O vacancy near the SiO2/4H-SiC interface on the polar basal-plane faces, 5.2 Å into the amorphous SiO2 from interface 1, the Si face, (0001), of 4H-SiC against SiO2, total charge 0, reaction: Si-Si + a free H atom → Si• + H-Si, or a bridge of H by HISS (remark: one path at one site in one model; more than one step, with one saddle converged; not checked against measurements) -> energy of the transition state relative to the neutral site alone and a free H atom 0.13 eV